Computed values

crystal & space group & method & result \\
\hline
C12H14Cu3N16O6 & P-1, No. 2 & r2SCAN+rVV10 & magnetization 0.066 T \\
Y6AlSi2 & Immm, No. 71 & DFT-r2SCAN & magnetization 0.014 T; spin polarization ratio at the Fermi level -4 % \\